amorphous In-Ga-Zn oxide (In:Ga:Zn = 3:1:1), O atom (bonded to 3 In and 1 Ga; 2.88 Å from the defect) at an O vacancy holding one H (charge -1; as H on metal; the missing O was bonded to 2 In and 2 Zn; nearest metals Ga at 1.6 Å, In at 1.6 Å, Zn at 2.1 Å, Ga at 3.2 Å and Zn at 3.4 Å) by r2SCAN meta-GGA (remark: not checked against measurements; a learned potential made the glass; it may ionize in a larger cell; metals trap two of the electrons, and in HSE06 such forms are almost never as stable as charge +1; without the cell's charged background, about 0.2 eV higher per unit of positive charge; with the core hole its sign may differ) -> ΔEB(O 1s, initial state) with respect to the pristine-film O average 0.07 eV, O 1s binding energy shift in the initial-state approximation, relative to the same atom without the defect -0.08 eV
low-density a-InGaZnO₄ model with ρ = 4.75 g·cm⁻³, O atom (bonded to 3 In; 3.14 Å from the defect) at an O vacancy (charge +2; the missing O was bonded to 2 In, 1 Ga and 1 Zn; nearest metals Ga at 2.1 Å, In at 2.2 Å, In at 2.7 Å, Zn at 2.9 Å and Ga at 3.1 Å) by r2SCAN meta-GGA (remark: not checked against measurements; a learned potential made the glass; includes a lasting rearrangement of the glass; without the cell's charged background, about 0.2 eV higher per unit of positive charge; with the core hole its sign may differ) -> ΔEB(O 1s, initial state) with respect to the pristine-film O average -0.11 eV, O 1s binding energy shift in the initial-state approximation, relative to the same atom without the defect 0.45 eV
Hf₀.₅Zr₀.₅O₂/SiO₂/(001) Si heterostructure, model's only O atom bonded to two Hf and one Zr in the amorphous SiO2 on the channel's lower face in a stack by PBEsol on HSE06 geometries (remark: atoms' shifts narrowly missed their lab check; one small model of the interface; includes this model's interface dipole) -> initial-state O 1s binding-energy shift (relative to the mean line inside the amorphous SiO2 on the channel's upper face) 0.04 eV
a-In–Ga–Zn–O with cation ratio In:Ga:Zn = 10:1:1, O atom (bonded to 2 In and 1 Ga; 3.03 Å from the defect) at interstitial H (charge -1; as H on metal; nearest metals In at 1.9 Å, In at 2.0 Å, Ga at 2.8 Å, Ga at 3.0 Å and In at 3.1 Å) by r2SCAN meta-GGA (remark: not checked against measurements; a learned potential made the glass; usually not the lowest form at this charge; without the cell's charged background, about 0.2 eV higher per unit of positive charge; with the core hole its sign may differ) -> ΔEB(O 1s, initial state) with respect to the pristine-film O average -0.14 eV, O 1s binding energy shift in the initial-state approximation, relative to the same atom without the defect 0.00 eV
amorphous InZnO_x (In/Zn = 1/5), O atom (bonded to 1 In and 3 Zn; 3.12 Å from the defect) at an O vacancy holding one H (charge +1; as H on metal; the missing O was bonded to 4 Zn; nearest metals Zn at 1.8 Å, Zn at 1.8 Å, Zn at 2.4 Å, Zn at 2.9 Å and Zn at 3.1 Å) by r2SCAN meta-GGA (remark: not checked against measurements; a learned potential made the glass; without the cell's charged background, about 0.2 eV higher per unit of positive charge; with the core hole its sign may differ) -> ΔEB(O 1s, initial state) with respect to the pristine-film O average -0.35 eV, O 1s binding energy shift in the initial-state approximation, relative to the same atom without the defect -0.19 eV
amorphous In-Ga-Zn oxide (In:Ga:Zn = 2:1:1), O atom (bonded to 2 In, 1 Ga and 1 Zn; 4.00 Å from the defect) at interstitial H (charge -1; as H on metal; nearest metals In at 1.7 Å, In at 2.1 Å, Zn at 2.5 Å, In at 3.2 Å and In at 3.4 Å) by r2SCAN meta-GGA (remark: not checked against measurements; a learned potential made the glass; usually not the lowest form at this charge; includes a lasting rearrangement of the glass; without the cell's charged background, about 0.2 eV higher per unit of positive charge; with the core hole its sign may differ) -> ΔEB(O 1s, initial state) with respect to the pristine-film O average -0.11 eV, O 1s binding energy shift in the initial-state approximation, relative to the same atom without the defect 0.16 eV
a-In–Ga–Zn–O with cation ratio In:Ga:Zn = 2:2:1, O atom (bonded to 3 In and 1 Zn; 3.57 Å from the defect) at interstitial H (charge -1; as H on metal; nearest metals Ga at 1.6 Å, In at 1.9 Å, Ga at 2.7 Å, Zn at 3.1 Å and Ga at 3.2 Å) by r2SCAN meta-GGA (remark: not checked against measurements; a learned potential made the glass; usually not the lowest form at this charge; without the cell's charged background, about 0.2 eV higher per unit of positive charge; with the core hole its sign may differ) -> ΔEB(O 1s, initial state) with respect to the pristine-film O average 0.14 eV, O 1s binding energy shift in the initial-state approximation, relative to the same atom without the defect -0.17 eV
a-In–Ga–Zn–O with cation ratio In:Ga:Zn = 3:1:2, O atom (bonded to 3 In and 1 Zn; 2.90 Å from the defect) at an O vacancy holding one H (charge -1; as H on metal; the missing O was bonded to 2 In and 2 Zn; nearest metals In at 1.3 Å, In at 1.7 Å, In at 2.8 Å, Zn at 3.8 Å and Ga at 3.8 Å) by r2SCAN meta-GGA (remark: not checked against measurements; a learned potential made the glass; metals trap two of the electrons, and in HSE06 such forms are almost never as stable as charge +1; without the cell's charged background, about 0.2 eV higher per unit of positive charge; with the core hole its sign may differ) -> ΔEB(O 1s, initial state) with respect to the pristine-film O average -0.28 eV, O 1s binding energy shift in the initial-state approximation, relative to the same atom without the defect 0.10 eV
amorphous In₂O₃, O atom (bonded to 4 In; 3.09 Å from the defect) at interstitial H (charge -1; as a hydroxyl; nearest metals In at 2.6 Å, In at 2.7 Å, In at 2.8 Å, In at 2.9 Å and In at 2.9 Å) by r2SCAN meta-GGA (remark: not checked against measurements; a learned potential made the glass; it may ionize in a larger cell; metals trap two of the electrons, and in HSE06 such forms are almost never as stable as charge +1; includes a lasting rearrangement of the glass; without the cell's charged background, about 0.2 eV higher per unit of positive charge; with the core hole its sign may differ) -> ΔEB(O 1s, initial state) with respect to the pristine-film O average 0.29 eV, O 1s binding energy shift in the initial-state approximation, relative to the same atom without the defect -0.19 eV
a-In–Ga–Zn–O with cation ratio In:Ga:Zn = 1:3:2, O atom (bonded to 2 Ga and 1 Zn; 2.89 Å from the defect) at an O vacancy holding one H (charge -1; as H on metal; the missing O was bonded to 3 Ga; nearest metals Ga at 1.4 Å, In at 2.1 Å, Zn at 2.4 Å, Ga at 3.3 Å and Ga at 3.4 Å) by r2SCAN meta-GGA (remark: not checked against measurements; a learned potential made the glass; metals trap two of the electrons, and in HSE06 such forms are almost never as stable as charge +1; without the cell's charged background, about 0.2 eV higher per unit of positive charge; with the core hole its sign may differ) -> ΔEB(O 1s, initial state) with respect to the pristine-film O average -0.07 eV, O 1s binding energy shift in the initial-state approximation, relative to the same atom without the defect -0.27 eV
amorphous InGaO_x (In/Ga = 3/1), O atom (bonded to 2 In and 1 Ga; 3.63 Å from the defect) at interstitial H (charge -1; as a hydroxyl; nearest metals In at 2.6 Å, In at 2.8 Å, In at 2.8 Å, In at 2.9 Å and Ga at 3.0 Å) by r2SCAN meta-GGA (remark: not checked against measurements; a learned potential made the glass; the structure isn't a minimum in HSE06; it may ionize in a larger cell; metals trap two of the electrons, and in HSE06 such forms are almost never as stable as charge +1; includes a lasting rearrangement of the glass; without the cell's charged background, about 0.2 eV higher per unit of positive charge; with the core hole its sign may differ) -> ΔEB(O 1s, initial state) with respect to the pristine-film O average -0.13 eV, O 1s binding energy shift in the initial-state approximation, relative to the same atom without the defect -0.07 eV
amorphous Ga-Zn oxide (Ga:Zn = 1:1), O atom (bonded to 2 Ga and 1 Zn; 2.24 Å from the defect) at an O vacancy holding one H (charge -1; as H on metal; the missing O was bonded to 2 Ga and 2 Zn; nearest metals Zn at 1.9 Å, Ga at 2.1 Å, Ga at 2.1 Å, Zn at 2.2 Å and Zn at 3.2 Å) by r2SCAN meta-GGA (remark: not checked against measurements; a learned potential made the glass; metals trap two of the electrons, and in HSE06 such forms are almost never as stable as charge +1; without the cell's charged background, about 0.2 eV higher per unit of positive charge; with the core hole its sign may differ) -> ΔEB(O 1s, initial state) with respect to the pristine-film O average -0.50 eV, O 1s binding energy shift in the initial-state approximation, relative to the same atom without the defect -0.28 eV
a-In–Ga–Zn–O with cation ratio In:Ga:Zn = 1:2:1, O atom (bonded to 2 In and 2 Ga; 3.11 Å from the defect) at an O vacancy (charge 0; the missing O was bonded to 3 Ga; nearest metals Ga at 1.6 Å, Ga at 1.6 Å, Ga at 2.4 Å, Ga at 3.2 Å and Zn at 3.4 Å) by r2SCAN meta-GGA (remark: not checked against measurements; a learned potential made the glass; with the core hole its sign may differ) -> ΔEB(O 1s, initial state) with respect to the pristine-film O average 0.40 eV, O 1s binding energy shift in the initial-state approximation, relative to the same atom without the defect 0.12 eV
amorphous InZnO_x (In/Zn = 1/1), O atom (bonded to 1 In and 3 Zn; 3.67 Å from the defect) at interstitial H (charge -1; as a hydroxyl; nearest metals In at 2.3 Å, In at 2.7 Å, Zn at 2.8 Å, In at 2.8 Å and Zn at 3.0 Å) by r2SCAN meta-GGA (remark: not checked against measurements; a learned potential made the glass; it may ionize in a larger cell; metals trap two of the electrons, and in HSE06 such forms are almost never as stable as charge +1; includes a lasting rearrangement of the glass; without the cell's charged background, about 0.2 eV higher per unit of positive charge; with the core hole its sign may differ) -> ΔEB(O 1s, initial state) with respect to the pristine-film O average -0.08 eV, O 1s binding energy shift in the initial-state approximation, relative to the same atom without the defect -0.06 eV
a-In–Ga–Zn–O with cation ratio In:Ga:Zn = 1:3:6, O atom (bonded to 2 Ga and 2 Zn; 3.00 Å from the defect) at an O vacancy holding one H (charge -1; as H on metal; the missing O was bonded to 2 Ga and 2 Zn; nearest metals Ga at 1.8 Å, Ga at 2.2 Å, Zn at 2.4 Å, Zn at 2.6 Å and Zn at 2.9 Å) by r2SCAN meta-GGA (remark: not checked against measurements; a learned potential made the glass; metals trap two of the electrons, and in HSE06 such forms are almost never as stable as charge +1; without the cell's charged background, about 0.2 eV higher per unit of positive charge; with the core hole its sign may differ) -> ΔEB(O 1s, initial state) with respect to the pristine-film O average 0.96 eV, O 1s binding energy shift in the initial-state approximation, relative to the same atom without the defect -0.08 eV
amorphous GaZnO_x (Ga/Zn = 1/2), O atom (bonded to 4 Zn; 2.89 Å from the defect) at an O vacancy holding two H (charge 0; as two H on metals; the missing O was bonded to 1 Ga and 3 Zn; nearest metals Zn at 1.6 Å, Ga at 1.9 Å, Zn at 1.9 Å, Zn at 3.0 Å and Zn at 3.2 Å) by r2SCAN meta-GGA (remark: not checked against measurements; a learned potential made the glass; with the core hole its sign may differ) -> ΔEB(O 1s, initial state) with respect to the pristine-film O average -0.23 eV, O 1s binding energy shift in the initial-state approximation, relative to the same atom without the defect -0.06 eV
amorphous In-Ga-Zn oxide (In:Ga:Zn = 5:1:3), O atom (bonded to 3 In; to 3 In and 1 Ga without the defect; 3.22 Å from the defect) at an O vacancy holding two H (charge +2; as one H on metal and a hydroxyl; the missing O was bonded to 3 In and 1 Zn; nearest metals In at 2.1 Å, In at 2.1 Å, In at 2.6 Å, Zn at 2.7 Å and In at 3.6 Å) by r2SCAN meta-GGA (remark: not checked against measurements; a learned potential made the glass; includes a lasting rearrangement of the glass; without the cell's charged background, about 0.2 eV higher per unit of positive charge; with the core hole its sign may differ) -> ΔEB(O 1s, initial state) with respect to the pristine-film O average 0.04 eV, O 1s binding energy shift in the initial-state approximation, relative to the same atom without the defect 0.07 eV
a-In–Ga–Zn–O with cation ratio In:Ga:Zn = 1:1:4, O atom (bonded to 1 In and 4 Zn; to 1 In and 3 Zn without the defect; 3.52 Å from the defect) at an O vacancy (charge +2; the missing O was bonded to 2 In, 1 Ga and 1 Zn; nearest metals In at 1.9 Å, Zn at 2.0 Å, Ga at 2.4 Å, In at 2.6 Å and Zn at 3.2 Å) by r2SCAN meta-GGA (remark: not checked against measurements; a learned potential made the glass; without the cell's charged background, about 0.2 eV higher per unit of positive charge; with the core hole its sign may differ) -> ΔEB(O 1s, initial state) with respect to the pristine-film O average -0.06 eV, O 1s binding energy shift in the initial-state approximation, relative to the same atom without the defect -0.28 eV
a-In–Ga–Zn–O with cation ratio In:Ga:Zn = 2:1:2, O atom (bonded to 2 In and 1 Ga; 2.67 Å from the defect) at an O vacancy (charge +2; the missing O was bonded to 2 In, 1 Ga and 1 Zn; nearest metals Zn at 1.9 Å, Ga at 2.0 Å, In at 2.4 Å, In at 2.6 Å and Ga at 3.3 Å) by r2SCAN meta-GGA (remark: not checked against measurements; a learned potential made the glass; without the cell's charged background, about 0.2 eV higher per unit of positive charge; with the core hole its sign may differ) -> ΔEB(O 1s, initial state) with respect to the pristine-film O average 0.21 eV, O 1s binding energy shift in the initial-state approximation, relative to the same atom without the defect 0.67 eV
a-In–Ga–Zn–O with cation ratio In:Ga:Zn = 5:1:6, O atom (bonded to 1 Ga and 2 Zn; to 1 In, 1 Ga and 2 Zn without the defect; 2.92 Å from the defect) at an O vacancy (charge +2; the missing O was bonded to 1 In, 1 Ga and 1 Zn; nearest metals Zn at 2.4 Å, Ga at 2.7 Å, In at 2.8 Å, Zn at 3.2 Å and Zn at 3.3 Å) by r2SCAN meta-GGA (remark: not checked against measurements; a learned potential made the glass; without the cell's charged background, about 0.2 eV higher per unit of positive charge; with the core hole its sign may differ) -> ΔEB(O 1s, initial state) with respect to the pristine-film O average 0.08 eV, O 1s binding energy shift in the initial-state approximation, relative to the same atom without the defect -0.16 eV
amorphous In-Ga oxide (In:Ga = 1:1), O atom (neighbours Ga at 1.95 Å (which has 5 O), In at 2.08 Å (5 O), In at 2.27 Å (6 O), In at 2.39 Å (6 O)), defect-free, quenched sample 2 by r2SCAN meta-GGA (remark: not checked against measurements; a learned potential made the glass) -> ΔEB(O 1s, initial state) with respect to the pristine-film O average 0.58 eV
a-In–Ga–Zn–O with cation ratio In:Ga:Zn = 4:1:1, O atom (bonded to 4 In; 2.72 Å from the defect) at an O vacancy holding one H (charge -1; as H on metal; the missing O was bonded to 3 In and 1 Zn; nearest metals Zn at 1.6 Å, In at 2.1 Å, In at 2.2 Å, In at 3.6 Å and In at 3.7 Å) by r2SCAN meta-GGA (remark: not checked against measurements; a learned potential made the glass; it may ionize in a larger cell; metals trap two of the electrons, and in HSE06 such forms are almost never as stable as charge +1; includes a lasting rearrangement of the glass; without the cell's charged background, about 0.2 eV higher per unit of positive charge; with the core hole its sign may differ) -> ΔEB(O 1s, initial state) with respect to the pristine-film O average -0.26 eV, O 1s binding energy shift in the initial-state approximation, relative to the same atom without the defect 0.07 eV
a-In–Ga–Zn–O with cation ratio In:Ga:Zn = 4:2:3, O atom (neighbours Ga at 1.81 Å (which has 4 O), Ga at 1.87 Å (4 O), Ga at 1.91 Å (4 O); 2.42 Å from the defect) at an O vacancy (charge +2; the missing O was bonded to 2 In and 2 Ga; nearest metals Ga at 2.3 Å, In at 2.3 Å, Ga at 2.6 Å, In at 2.6 Å and In at 3.4 Å) by r2SCAN meta-GGA (remark: not checked against measurements; a learned potential made the glass; without the cell's charged background, about 0.2 eV higher per unit of positive charge; with the core hole its sign may differ) -> ΔEB(O 1s, initial state) with respect to the pristine-film O average 1.12 eV, O 1s binding energy shift in the initial-state approximation, relative to the same atom without the defect 0.77 eV
amorphous InZnO_x (In/Zn = 1/2), O atom (bonded to 3 In and 1 Zn; 2.65 Å from the defect) at an O vacancy holding one H (charge +1; as H on metal; the missing O was bonded to 1 In and 2 Zn; nearest metals Zn at 1.9 Å, In at 2.0 Å, Zn at 2.0 Å, In at 3.2 Å and Zn at 3.3 Å) by r2SCAN meta-GGA (remark: not checked against measurements; a learned potential made the glass; without the cell's charged background, about 0.2 eV higher per unit of positive charge; with the core hole its sign may differ) -> ΔEB(O 1s, initial state) with respect to the pristine-film O average 0.39 eV, O 1s binding energy shift in the initial-state approximation, relative to the same atom without the defect 0.27 eV